* initially uncovered monoclinic-phase HfO2 (-111) facet following adsorption of 10.7 HCl per square nanometre, 1.31 nm² cell: r2SCAN+rVV10 (remark: a rebuilt layer, which a real surface needn't reach) highest occupied level of the slab's upper half (relative to vacuum) -8.27 eV, lowest unoccupied level of the slab's upper half (relative to vacuum) -4.52 eV
* initially clean rutile TiO2(110) with 5.2 adsorbed HF molecules per nm², 1.15 nm² cell: HSE06//r2SCAN+rVV10 (remark: a rebuilt layer, which a real surface needn't reach; sensitive to the slab's thickness) highest occupied level of the slab's upper half (relative to vacuum) -8.13 eV, lowest unoccupied level of the slab's upper half (relative to vacuum) -4.58 eV